First-principles data

r2SCAN gives Pt2InSe3 (P-3m1) a bulk modulus of 52 GPa. r2SCAN predicts that Mn3Rh4Al (Pmmm) has a bulk modulus of 185 GPa. r2SCAN predicts that TmAu3Al7 (R-3c) has a bulk modulus of 115 GPa. r2SCAN predicts that Y2MgZn (P4/mmm) has a bulk modulus of 51 GPa. r2SCAN gives HfFeC (P-62m) a bulk modulus of 226 GPa. r2SCAN predicts that potassium trivanadate (P2_1/m) has a bulk modulus of 29 GPa. r2SCAN gives Sc4Mg3Bi (C2/m) a bulk modulus of 54 GPa. r2SCAN predicts that AgPtAsS2 (Cmc21) has a bulk modulus of 102 GPa. r2SCAN gives Fe7Ni5 (Cmmm) a bulk modulus of 187 GPa. r2SCAN predicts that Mg2Rh5GeB2 (P4/mbm) has a bulk modulus of 208 GPa. r2SCAN gives LaMg2MnN4 (Pmn2_1) a bulk modulus of 123 GPa. r2SCAN gives YbCoC2 (Amm2) a bulk modulus of 154 GPa. r2SCAN predicts that NiSnTe (Pmn21) has a bulk modulus of 86 GPa. r2SCAN gives Ta2CrPt9 (P4/mmm) a bulk modulus of 255 GPa. r2SCAN gives Mo2NiPt (Pmmn) a bulk modulus of 277 GPa. r2SCAN+U predicts that Mn2TiF8 (C2/m) has a bulk modulus of 68 GPa. r2SCAN+U predicts that Ni2PdF8 (C2/m) has a bulk modulus of 86 GPa. r2SCAN gives FePd5Te (P4/mmm) a bulk modulus of 145 GPa. r2SCAN predicts that Y2Rh2Ge (C2/c) has a bulk modulus of 113 GPa. r2SCAN predicts that SrMnAl4 (Pmma) has a bulk modulus of 54 GPa. r2SCAN gives AuAl7 (Fm-3m) a bulk modulus of 104 GPa. r2SCAN predicts that Sc4MgZn (P4/mmm) has a bulk modulus of 59 GPa. r2SCAN+rVV10 predicts that Ba3Se2S (C2/c) has a bulk modulus of 42 GPa. r2SCAN predicts that RbIrCdH6 (P312) has a bulk modulus of 34 GPa.